Computed values

Rh3Se8 (rhodium selenide) (R-3), structure optimized with r2SCAN by r2SCAN+SOC -> ρ₀λ product along a (constant mean free path approximation) 26.7 ×10⁻¹⁶ Ω m², product of bulk resistivity and electron mean free path for current along c, with constant mean free path 142 ×10⁻¹⁶ Ω m², ρ·λ (constant-MFP model, with ρ taken as 3/Tr σ) 36.6 ×10⁻¹⁶ Ω m²
Zr-Al-Pb compound Zr5AlPb3 (P63/mcm), structure optimized with r2SCAN by LAK -> ρ₀λ product along a (constant mean free path approximation) 38.2 ×10⁻¹⁶ Ω m², product of bulk resistivity and electron mean free path for current along c, with constant mean free path 12.9 ×10⁻¹⁶ Ω m², ρ·λ (constant-MFP model, with ρ taken as 3/Tr σ) 23.1 ×10⁻¹⁶ Ω m²
sodium thallide (NaTl) (P63/mmc), structure optimized with r2SCAN by HSE -> ρ₀λ product along a (constant mean free path approximation) 38.8 ×10⁻¹⁶ Ω m², product of bulk resistivity and electron mean free path for current along c, with constant mean free path 253 ×10⁻¹⁶ Ω m², ρ·λ (constant-MFP model, with ρ taken as 3/Tr σ) 54.1 ×10⁻¹⁶ Ω m²
Ca-Mg-Pd compound Ca2MgPd2 (Immm) by LAK (remark: not checked against measurements) -> ρ₀λ product along a (constant mean free path approximation) 12.3 ×10⁻¹⁶ Ω m², resistivity–mean free path product for transport along b, constant-λ approximation 14.2 ×10⁻¹⁶ Ω m², product of bulk resistivity and electron mean free path for current along c, with constant mean free path 16.8 ×10⁻¹⁶ Ω m², product of bulk resistivity and electron mean free path, averaged over current directions, with constant mean free path 14.2 ×10⁻¹⁶ Ω m²
Lu-Ni-Pb compound LuNiPb (P-62m), structure optimized with r2SCAN by LAK -> ρ₀λ product along a (constant mean free path approximation) 60.6 ×10⁻¹⁶ Ω m², product of bulk resistivity and electron mean free path for current along c, with constant mean free path 10.5 ×10⁻¹⁶ Ω m², ρ·λ (constant-MFP model, with ρ taken as 3/Tr σ) 23.4 ×10⁻¹⁶ Ω m²
Sr2Nb5O9 (strontium niobium oxide) (P4/mmm), structure optimized with r2SCAN by r2SCAN+SOC -> ρ₀λ product along a (constant mean free path approximation) 21.4 ×10⁻¹⁶ Ω m², product of bulk resistivity and electron mean free path for current along c, with constant mean free path 143 ×10⁻¹⁶ Ω m², ρ·λ (constant-MFP model, with ρ taken as 3/Tr σ) 29.9 ×10⁻¹⁶ Ω m²
Zr2Au2In (P4/mbm), r2SCAN structure by r²SCAN -> ρ₀λ product along a (constant mean free path approximation) 26.7 ×10⁻¹⁶ Ω m², product of bulk resistivity and electron mean free path for current along c, with constant mean free path 12.0 ×10⁻¹⁶ Ω m², ρ·λ (constant-MFP model, with ρ taken as 3/Tr σ) 19.0 ×10⁻¹⁶ Ω m²
LaMgAg (P-62m), r2SCAN structure by GGA-PBEsol -> ρ₀λ product along a (constant mean free path approximation) 21.6 ×10⁻¹⁶ Ω m², product of bulk resistivity and electron mean free path for current along c, with constant mean free path 11.7 ×10⁻¹⁶ Ω m², ρ·λ (constant-MFP model, with ρ taken as 3/Tr σ) 16.8 ×10⁻¹⁶ Ω m²
Hf-Cd compound HfCd (P4/nmm), structure optimized with r2SCAN by r2SCAN+SOC -> ρ₀λ product along a (constant mean free path approximation) 14.4 ×10⁻¹⁶ Ω m², product of bulk resistivity and electron mean free path for current along c, with constant mean free path 18.8 ×10⁻¹⁶ Ω m², ρ·λ (constant-MFP model, with ρ taken as 3/Tr σ) 15.6 ×10⁻¹⁶ Ω m²
TiRuGe (titanium ruthenium germanide) (Ima2), r2SCAN-optimized geometry with lattice parameters c < a < b by r2SCAN+SOC -> ρ₀λ product along a (constant mean free path approximation) 24.1 ×10⁻¹⁶ Ω m², resistivity–mean free path product for transport along b, constant-λ approximation 84.1 ×10⁻¹⁶ Ω m², product of bulk resistivity and electron mean free path for current along c, with constant mean free path 58.9 ×10⁻¹⁶ Ω m², ρ·λ (constant-MFP model, with ρ taken as 3/Tr σ) 42.6 ×10⁻¹⁶ Ω m²
CrB-type molybdenum monoboride, r2SCAN-optimized geometry with lattice parameters c < a < b by GGA-PBEsol -> ρ₀λ product along a (constant mean free path approximation) 8.77 ×10⁻¹⁶ Ω m², resistivity–mean free path product for transport along b, constant-λ approximation 7.72 ×10⁻¹⁶ Ω m², product of bulk resistivity and electron mean free path for current along c, with constant mean free path 5.69 ×10⁻¹⁶ Ω m², ρ·λ (constant-MFP model, with ρ taken as 3/Tr σ) 7.16 ×10⁻¹⁶ Ω m²
thallium metal (Tl) (P63/mmc), structure optimized with r2SCAN by GGA-PBEsol -> ρ₀λ product along a (constant mean free path approximation) 13.0 ×10⁻¹⁶ Ω m², product of bulk resistivity and electron mean free path for current along c, with constant mean free path 8.84 ×10⁻¹⁶ Ω m², ρ·λ (constant-MFP model, with ρ taken as 3/Tr σ) 11.2 ×10⁻¹⁶ Ω m²
Pt-Hg compound PtHg2 (P4/mmm), structure optimized with r2SCAN by r2SCAN+SOC (remark: the lattice has imaginary phonons at 295 K in one or more functionals) -> ρ₀λ product along a (constant mean free path approximation) 12.0 ×10⁻¹⁶ Ω m², product of bulk resistivity and electron mean free path for current along c, with constant mean free path 18.9 ×10⁻¹⁶ Ω m², ρ·λ (constant-MFP model, with ρ taken as 3/Tr σ) 13.6 ×10⁻¹⁶ Ω m²
Rh2Si (rhodium silicide) (Pnma) by r2SCAN+SOC (remark: not checked against measurements) -> ρ₀λ product along a (constant mean free path approximation) 16.4 ×10⁻¹⁶ Ω m², resistivity–mean free path product for transport along b, constant-λ approximation 16.4 ×10⁻¹⁶ Ω m², product of bulk resistivity and electron mean free path for current along c, with constant mean free path 12.5 ×10⁻¹⁶ Ω m², product of bulk resistivity and electron mean free path, averaged over current directions, with constant mean free path 14.9 ×10⁻¹⁶ Ω m²
CaCo2Si2 (calcium cobalt silicide) (I4/mmm), structure optimized with r2SCAN by HSE -> ρ₀λ product along a (constant mean free path approximation) 19.7 ×10⁻¹⁶ Ω m², product of bulk resistivity and electron mean free path for current along c, with constant mean free path 12.4 ×10⁻¹⁶ Ω m², ρ·λ (constant-MFP model, with ρ taken as 3/Tr σ) 16.5 ×10⁻¹⁶ Ω m²
Sr-Au compound Sr3Au2 (R-3), structure optimized with r2SCAN by GGA-PBEsol -> ρ₀λ product along a (constant mean free path approximation) 42.0 ×10⁻¹⁶ Ω m², product of bulk resistivity and electron mean free path for current along c, with constant mean free path 26.0 ×10⁻¹⁶ Ω m², ρ·λ (constant-MFP model, with ρ taken as 3/Tr σ) 34.9 ×10⁻¹⁶ Ω m²
MgIr3Si7 (magnesium iridium silicide) (R-3c), structure optimized with r2SCAN by LAK -> ρ₀λ product along a (constant mean free path approximation) 26.5 ×10⁻¹⁶ Ω m², product of bulk resistivity and electron mean free path for current along c, with constant mean free path 27.4 ×10⁻¹⁶ Ω m², ρ·λ (constant-MFP model, with ρ taken as 3/Tr σ) 26.8 ×10⁻¹⁶ Ω m²
bcc elemental mercury, structure optimized with r2SCAN by r²SCAN (remark: the lattice has imaginary phonons at 295 K in one or more functionals) -> ρ₀λ figure of merit in the constant-mean-free-path approximation 23.6 ×10⁻¹⁶ Ω m²
CaRh6As4 (calcium rhodium arsenide) (P-6m2), structure optimized with r2SCAN by HSE -> ρ₀λ product along a (constant mean free path approximation) 19.5 ×10⁻¹⁶ Ω m², product of bulk resistivity and electron mean free path for current along c, with constant mean free path 18.2 ×10⁻¹⁶ Ω m², ρ·λ (constant-MFP model, with ρ taken as 3/Tr σ) 19.1 ×10⁻¹⁶ Ω m²
ZrAl3-type Pd3Tl, structure optimized with r2SCAN by LAK -> ρ₀λ product along a (constant mean free path approximation) 35.0 ×10⁻¹⁶ Ω m², product of bulk resistivity and electron mean free path for current along c, with constant mean free path 36.9 ×10⁻¹⁶ Ω m², ρ·λ (constant-MFP model, with ρ taken as 3/Tr σ) 35.6 ×10⁻¹⁶ Ω m²
Pt2Mo-type Ni2V (Immm) by HSE (remark: not checked against measurements; this method has a lower state, which isn't used) -> ρ₀λ product along a (constant mean free path approximation) 4.25 ×10⁻¹⁶ Ω m², resistivity–mean free path product for transport along b, constant-λ approximation 6.63 ×10⁻¹⁶ Ω m², product of bulk resistivity and electron mean free path for current along c, with constant mean free path 15.1 ×10⁻¹⁶ Ω m², product of bulk resistivity and electron mean free path, averaged over current directions, with constant mean free path 6.63 ×10⁻¹⁶ Ω m²
α-ThSi2-type lanthanum disilicide, structure optimized with r2SCAN by GGA-PBEsol -> ρ₀λ product along a (constant mean free path approximation) 13.4 ×10⁻¹⁶ Ω m², product of bulk resistivity and electron mean free path for current along c, with constant mean free path 14.8 ×10⁻¹⁶ Ω m², ρ·λ (constant-MFP model, with ρ taken as 3/Tr σ) 13.9 ×10⁻¹⁶ Ω m²
KRh2As2 (potassium rhodium arsenide) (I4/mmm), structure optimized with r2SCAN by HSE -> ρ₀λ product along a (constant mean free path approximation) 18.9 ×10⁻¹⁶ Ω m², product of bulk resistivity and electron mean free path for current along c, with constant mean free path 128 ×10⁻¹⁶ Ω m², ρ·λ (constant-MFP model, with ρ taken as 3/Tr σ) 26.5 ×10⁻¹⁶ Ω m²
barium monogermanide (BaGe) (Cmcm), r2SCAN-optimized geometry with lattice parameters c < a < b by GGA-PBEsol -> ρ₀λ product along a (constant mean free path approximation) 56.3 ×10⁻¹⁶ Ω m², resistivity–mean free path product for transport along b, constant-λ approximation 133 ×10⁻¹⁶ Ω m², product of bulk resistivity and electron mean free path for current along c, with constant mean free path 32.2 ×10⁻¹⁶ Ω m², ρ·λ (constant-MFP model, with ρ taken as 3/Tr σ) 53.2 ×10⁻¹⁶ Ω m²
LaRh6Ge4 (P-6m2), r2SCAN structure by r²SCAN -> ρ₀λ product along a (constant mean free path approximation) 25.8 ×10⁻¹⁶ Ω m², product of bulk resistivity and electron mean free path for current along c, with constant mean free path 17.6 ×10⁻¹⁶ Ω m², ρ·λ (constant-MFP model, with ρ taken as 3/Tr σ) 22.3 ×10⁻¹⁶ Ω m²
ZrTiAs (zirconium titanium arsenide) (I4/mmm), structure optimized with r2SCAN by r²SCAN -> ρ₀λ product along a (constant mean free path approximation) 13.1 ×10⁻¹⁶ Ω m², product of bulk resistivity and electron mean free path for current along c, with constant mean free path 54.1 ×10⁻¹⁶ Ω m², ρ·λ (constant-MFP model, with ρ taken as 3/Tr σ) 17.6 ×10⁻¹⁶ Ω m²
Y3PbC (yttrium lead carbide) (Pm-3m), structure optimized with r2SCAN by HSE -> ρ₀λ figure of merit in the constant-mean-free-path approximation 21.3 ×10⁻¹⁶ Ω m²
NbNiTe5 (niobium nickel telluride) (Cmcm), crystal structure from r²SCAN, cell edges a, b, c in order of increasing length by HSE (remark: without dispersion, so weakly bound layers or chains may lie too far apart) -> ρ₀λ product along a (constant mean free path approximation) 21.0 ×10⁻¹⁶ Ω m², resistivity–mean free path product for transport along b, constant-λ approximation 260 ×10⁻¹⁶ Ω m², product of bulk resistivity and electron mean free path for current along c, with constant mean free path 37.5 ×10⁻¹⁶ Ω m², ρ·λ (constant-MFP model, with ρ taken as 3/Tr σ) 38.5 ×10⁻¹⁶ Ω m²
Sr-Pd compound Sr2Pd (Pnma), DFT-r2SCAN optimised structure, b_0 < a_0 < c_0 by r²SCAN -> ρ₀λ product along a (constant mean free path approximation) 42.8 ×10⁻¹⁶ Ω m², resistivity–mean free path product for transport along b, constant-λ approximation 49.1 ×10⁻¹⁶ Ω m², product of bulk resistivity and electron mean free path for current along c, with constant mean free path 36.9 ×10⁻¹⁶ Ω m², ρ·λ (constant-MFP model, with ρ taken as 3/Tr σ) 42.4 ×10⁻¹⁶ Ω m²
Sc3NiSi3 (scandium nickel silicide) (C2/m), DFT-r2SCAN optimised structure, b_0 < a_0 < c_0 by GGA-PBEsol -> ρ·λ (constant-MFP model, with ρ taken as 3/Tr σ) 24.1 ×10⁻¹⁶ Ω m²
half-Heusler CuMgSb, structure optimized with r2SCAN by GGA-PBEsol -> ρ₀λ figure of merit in the constant-mean-free-path approximation 39.4 ×10⁻¹⁶ Ω m²
V3B4 (vanadium boride) (Immm) by r2SCAN+SOC (remark: not checked against measurements) -> ρ₀λ product along a (constant mean free path approximation) 8.05 ×10⁻¹⁶ Ω m², resistivity–mean free path product for transport along b, constant-λ approximation 10.0 ×10⁻¹⁶ Ω m², product of bulk resistivity and electron mean free path for current along c, with constant mean free path 10.5 ×10⁻¹⁶ Ω m², product of bulk resistivity and electron mean free path, averaged over current directions, with constant mean free path 9.40 ×10⁻¹⁶ Ω m²